DFT results

Ta2TiCr3P3 (No. 38) by DFT-HSE06 (remark: doubtful: it includes the strain energy of another functional's geometry) => energy relative to the composition-weighted average of TaCrP and TiCrP in their P-62m forms -38.55 meV/atom